Simulation summary

| Crystal | Case | Functional | Remark | log10 θeq of the intact molecule at 250 °C, neglecting reactions |
|---|---|---|---|---|
| amorphous SiO₂ with 4.1 OH per 100 Å² of surface | bis(tert-butylimido)bis(dimethylamido)molybdenum adsorbed, A = 1.45 nm², P = 10 Pa | transition-state theory on rev-vdW-DF2//r²SCAN+rVV10 | not checked against measurements; one patch of a glass that a learned potential made; the slab has a lower form | -6.0 |